formula; symmetry; system; method; theoretical E_gap [eV]
Cu2ZnSiSSe3; Cm; Cm order with 67% unlike pairs; HSE; 1.83
Sc4FeAl3; P4/mmm; under biaxial strain of +2.4% in the (001) plane, other dimensions fixed; DFT-LDA; 0.00